Within DFT (r2SCAN), ordered Mg0.2Hg0.8S0.4Se0.6 in R3m is found to have a lattice parameter a of 4.267 angstrom, a c of 52.32 angstrom, a density ρ of 6.810 g/cm^3, an average nearest-neighbor distance ⟨dNN⟩ of 2.591 angstrom, a shortest bond length from S to its first coordination sphere of 2.535 angstrom and a maximum first-shell bond length around sulfur of 2.589 angstrom.
ZrWSn2S8 in C2/m was studied in DFT (PBEsol), where its ΔEf equals -0.70 eV per atom.
AlGaS2Se in Cmc2_1 (-1.6% biaxial strain in the (010) plane) was studied in HSE06+D3, where its theoretical bandgap energy equals 3.30 eV.
Within DFT (r2SCAN), Hf3NbCN2 in Imm2 is found to have a maximum first-shell bond length around carbon of 2.290 angstrom.
Sr2YScAg4Zn4 in C2/m was studied in DFT (PBEsol), where its atomic volume equals 22.0 Å^3/atom.
PtAg15 in P-6m2 was studied in DFT (r2SCAN), where its D(E) averaged from about 0.4 eV below to about 0.4 eV above EF equals 0.282 states/eV per atom.
Within WC, tetragonal tungstia in P4/ncc (-1.5% uniaxial strain along [001]) (remark: doubtful: the cell's symmetry or starting geometry may have kept it from a lower structure) is found to have a CBM effective mass of 0.22 mₑ. Experimentally, unstrained WO3 (P21/c) has an electron mass of 0.9 m_e (298 K, approximate value).
β-dimagnesium silicide was studied in DFT (PBEsol), where its lowest ω_opt(Γ) (< 0 if imaginary) equals 261.2 1/cm.